- GeSb7Te4 in P-3m1, #164: r²SCAN+rVV10 cell volume per atom 29.4 Å³ per atom
- Cs5Rb10Cu15SbO4(AsO4)9 in Cm, #8: DFT-r2SCAN cell volume per atom 18.3 Å³ per atom
- Li8Cd2As2Se3 in R-3m: r²SCAN+rVV10 cell volume per atom 19.0 Å³ per atom
- CsMgMnSbO6 in P-1: DFT-PBEsol cell volume per atom 15.0 Å³ per atom
- BiSnNb2S4 in P-3m1, #164: r²SCAN+rVV10 cell volume per atom 21.3 Å³ per atom
- BaZnGeO in P4/nmm, #129: r²SCAN+rVV10 cell volume per atom 19.7 Å³ per atom
- AcNi2As2 in Pnma, #62: DFT-PBEsol cell volume per atom 18.2 Å³ per atom
- NaSr6O6F in R-3: DFT-r2SCAN cell volume per atom 16.9 Å³ per atom
- PtTi2O6 in P-31m, #162: DFT-r2SCAN cell volume per atom 10.3 Å³ per atom
- ScCu4Au in F-43m, #216: DFT-r2SCAN cell volume per atom 13.8 Å³ per atom
- SbTe3 in P-3m1, #164: r²SCAN+rVV10 cell volume per atom 32.0 Å³ per atom
- Ce2IrAg in P21/m, #11: DFT-r2SCAN cell volume per atom 25.3 Å³ per atom
- MoRe7Al4 in P2/m, #10: DFT-r2SCAN cell volume per atom 14.3 Å³ per atom
- Pb3WN4 in I-43m: DFT-HSE06 cell volume per atom 17.4 Å³ per atom
- Pb2(BF4)F3 in R-3m: r²SCAN+rVV10 cell volume per atom 18.1 Å³ per atom
- Ag47InS24 in Amm2, #38: r²SCANh cell volume per atom 20.6 Å³ per atom